{"formula": "Cd7STe6", "sg": "R3m", "case": "aluminum substituting for cadmium (site 5 of 7), 1 out of 21", "xc": "PBEsol+D3(BJ)", "remark": "doubtful", "total spin magnetic moment of the cell [μ_B]": 0.340, "maximum atom-resolved spin moment [μ_B]": 0.047}
{"formula": "NbMoPt4 (110)", "sg": "Pmmm", "case": "9.1 Å thick layer", "xc": "PET-OMat-S (machine-learned potential)", "E_surf [J m⁻²]": 1.86}